Computed values

According to r²SCAN+rVV10, a surface Hf atom (bonded to 5 F and 2 O, and to C of the adsorbate; 0.8 Å below the adsorbate-free surface's top heavy atom) beside intact adsorbed MgCp2 on fluorinated (1̄11) facet of m-HfO₂ (θ_F = 18.3 nm⁻²) (coverage 0.76 per nm²) (remark: the surface is metastable, as it has a lower form; partly dissociated, with a bond stretched by over 18%; a bond of the surface opens) has a shortest bond length Hf-F of 1.94 Å, a longest bond length Hf-F of 2.26 Å, a shortest bond length Hf-O of 2.24 Å, a longest bond length Hf-O of 2.78 Å and a bond length Hf-C (to the adsorbate) of 2.30 Å.